Computed values

Calculations on the etch step CH3Cl(g) → CH3 (on 1 O) + Cl (on 1 Al), with the surface's O-Al and O-Al formed (CH3Cl breaking its C-Cl bond) on bare alpha-Al2O3(0001) (periodic surface cell, 1.37 nm² in area) with transition-state theory on r²SCAN+rVV10 (remark: not checked against measurements) yield a log10 of the rate in s⁻¹ at which a free site reacts over the barrier with the gas at 1 Torr, 250 °C of -0.9, a log10 of the rate in s⁻¹ at which a free site reacts over the barrier with the gas at 1 Torr, 600 °C of 0.1, a lg(k/s⁻¹) at 25 °C, reactant already adsorbed of -6.8, a lg(k/s⁻¹) at 250 °C, reactant already adsorbed of 1.2 and a lg(k/s⁻¹) at 600 °C, reactant already adsorbed of 5.5.

Calculations on the Al_Ge–N_Ge pair in diamond-cubic germanium (Fd-3m, #227) (total magnetic moment 1 μB for q = -1 and 0 μB for q = -2) with HISS (remark: one charge is never the lowest (negative U); such values missed their lab check) yield a photoluminescence linewidth at 0 K for recombination of a valence-band hole with the defect in charge state -2 of 0.18 eV.

Calculations on the gas-phase abstraction Ir(cod)Cp + H → Ir(cyclo[CH2CH2CHCHCH2CHCHCH])Cp + H2 (cod: 1,5-cyclooctadiene) with r²SCAN-D4//ωB97X-D3(BJ) (remark: the same calculation in ωB97M-V missed its lab check on transition metals' reaction enthalpies) yield a reaction enthalpy ΔH_r (298 K) of -68.3 kJ mol⁻¹.

Calculations on MoF3 adsorbed on Si-terminated Mo3Si(110) with 17.7 × 10¹⁴ atoms/cm² of predeposited Si (slab area 1.35 × 10⁻¹⁴ cm² per cell) with optB88-vdW//rev-vdW-DF2 (remark: the same calculation in rev-vdW-DF2 missed its lab check on clean surfaces; an adsorbed state may be short-lived; the search may have missed a lower arrangement of the layer) yield a chemisorption or physisorption energy (negative if bound) of -2.98 eV and a coverage-induced change in adsorption energy from the clean surface (positive if weaker) of 0.74 eV.

Calculations on polar orthorhombic (Pca21) Hf0.5Zr0.5O2 with Ti on 12.5% of the cation sites ((001) film with ε_xx = ε_yy = -2% in the film plane, one quasirandom Hf14Zr14Ti4O64 supercell, monodomain, index 1 for the long axis, index 3 for the polarization direction relative to fluorite) with DFT (LDA) (remark: not checked against measurements) yield an effective piezoelectric coefficient d33,f of a clamped film along the film normal of -2.26 pm/V.

Calculations on the reaction Ir(MeCp)(cod)* + O* → Ir(cyclo[CH2CH2CHCHCH2CHCHCH])(MeCp)* + OH* on Ir(100) (cod: 1,5-cyclooctadiene) with rev-vdW-DF2 yield a d(C–H) at the transition state for the bond being cleaved of 1.34 Å, a H-O separation at the saddle point for the nascent bond of 1.33 Å, a magnitude of the imaginary frequency at the transition state in the rigid-slab approximation of 1453 cm-1, a net adsorbate charge at the transition state from Bader analysis of -0.34 e and a zero-point energy contribution to the forward activation barrier of -0.17 eV.

Calculations on the In_Si–Ni_i pair in diamond cubic silicon (charge 0, spin 1/2, about Cs symmetry, nucleus: Si with 1 Ni at 2.27 Å and 4 Si at 2.34 to 2.45 Å, 2.27 Å from the atom with the most spin) with DFT-HSE06 yield an atomic spin population (Voronoi partitioning) of 0.065 electrons, a l = 0 projected spin population in the atom's PAW sphere of 0.002 electrons, a p-orbital spin population in the atom's PAW sphere of 0.030 electrons and an atomic d spin population ρ_d (PAW sphere) of -0.002 electrons.

Calculations on an O atom (bonded to 2 Ga and 1 Zn; 3.44 Å from the defect) at an O vacancy with one H 3.9 Å away (charge -1; as H on metal; the missing O was bonded to 3 Ga; the metals nearest to the vacant site are Ga at 1.3 Å, Ga at 1.5 Å, Zn at 1.8 Å, Zn at 3.2 Å and Zn at 3.3 Å) in amorphous Ga-Zn oxide (Ga:Zn = 1:1) with LAK on r²SCAN geometries (remark: such values missed their lab check; a learned potential made the glass; metals trap two of the electrons) yield a ¹⁷O C_Q of 3.70 MHz.

With PW6B95-D3(BJ)//ωB97X-D3(BJ), we obtain for the gas-phase ligand-exchange reaction Pt(CH2CHCH2)2 + Ga(CH3)3 → Pt(CH2CHCH2)(CH3) + Ga(CH2CHCH2)(CH3)2 (remark: not checked against measurements; a lower saddle may exist) a H(TS) − H(separated reactants) at 298 K on the singlet (S = 0) surface of 43.6 kJ mol⁻¹.

Calculations on a surface Hf atom (bonded to 5 O, and to O of the adsorbate; 1.1 Å below the adsorbate-free surface's top heavy atom) beside intact adsorbed EtCOOH on clean m-HfO2(-111) (adsorbate coverage of 0.76 per nm²) with r²SCAN ΔSCF on r²SCAN+rVV10 geometries (remark: its lab check passed, but had no case like this; at best metastable, as a reacted form is lower; a bond of the surface opens; less sure for a transition metal in a compound) yield a ΔE_B(Hf 4f7/2) relative to the substrate line of -0.10 eV, an initial-state contribution to the Hf 4f7/2 core-level shift relative to the substrate peak of -0.26 eV and a final-state relaxation term in BE(Hf 4f7/2) − BE(substrate Hf 4f7/2) of 0.16 eV.

Calculations on Si solute in ScAl (Pm-3m, #221) (element-rich limits at μ_i = μ_i(pure element) or where a vacancy formation energy reaches zero, other compounds neglected) with optB86b-vdW on r²SCAN geometries (remark: the same calculation in r2SCAN missed its lab check; may not be converged with the cell's size; this route is in doubt) yield an activation energy for Sc-vacancy-mediated diffusion at equilibrium under Sc-rich conditions, referenced to the most stable site of 4.32 eV and an equilibrium E_a for Sc-vacancy-assisted diffusion from the ground-state site, Al-rich of 1.46 eV.

With HSE06 on r²SCAN geometries, we obtain for an In atom (bonded to 5 O; 3.74 Å from the defect) at an O vacancy (charge 0; the missing O was bonded to 1 In, 1 Ga and 2 Zn; nearest metals Ga at 1.5 Å, Zn at 1.7 Å, Zn at 2.1 Å, In at 2.4 Å and Zn at 3.4 Å) in a-InGaZnO (In:Ga:Zn = 4:2:3) (remark: such values missed their lab check, which had only other elements; a learned potential made the glass) a ¹¹⁵In quadrupolar coupling constant C_Q of 177 MHz.

With HSE06-D3(BJ)//r²SCAN+rVV10, we obtain for the etch step (*O)3Si(OH) + HF(g) + NH3(g) → (*O)3SiF + H2O(g) + NH3(g) (HF replacing OH, with NH3 as the proton's relay) on α-quartz SiO2(10-10) with 7.6 vicinal silanols per nm² (1.31 nm² cell) (remark: r2SCAN+rVV10 missed its lab check on barriers; a higher saddle may lie on the way; the saddle covers only a later part of the step) a transition state energy E_TS referenced to the free reactants of -0.43 eV.

With HSE06-D3(BJ)//r²SCAN+rVV10 with a ωB97M-V cluster correction, we obtain for the reaction GeCl4(g) → GeCl3* + Cl* (dissociative adsorption; GeCl3 goes to the Sn atom and Cl to the Ge atom) at neighbouring atoms of two dimers in one row (bare Ge and bare Sn) on otherwise H-covered Ge(001)-2×1 (2.56 nm² cell) (remark: not checked against measurements) an energy of adsorption before reaction, with negative values for bound states of -0.63 eV and an energy of the product relative to the separated reactants of -2.60 eV.

Calculations on the aqueous cleavage of the In-O bond of In(OH)2(H2O)-OZn(OH)(H2O)2 (a cluster model of an oxide of In, Ga, Zn or Sn, such as IGZO or ITO) by oxalic acid (3 additional explicit waters, etchant concentration 1 mol/L, via initial coordination of the entering group to the metal) with PBE0-D3(BJ)/SMD//B3LYP-D4 (remark: this method missed its lab check; includes the metal's uptake of water; the metal may hold too few waters; forms with a further bridge, which can be much lower, were left out) yield a G(TS2) − ΣG(isolated reactants) for the In–O bond-forming step at 25 °C of -75.6 kJ mol⁻¹ and a free energy of the third transition state (In-O bond breaking with hydrogen transfer) with respect to the isolated reactants at 25 °C of -60.1 kJ mol⁻¹.

Calculations on monoclinic (P21/c) Hf0.5Zr0.5O2 with Tb on 12.5% of the cation sites and compensating vacancies on 3.12% of the O sites (stress-free, one quasi-random Hf14Zr14Tb4O62 cell) with HSE06 on r²SCAN+rVV10 geometries (remark: not checked against measurements; 4f levels left out) yield a calculated VBM–CBM gap (counting any defect levels) of 5.18 eV.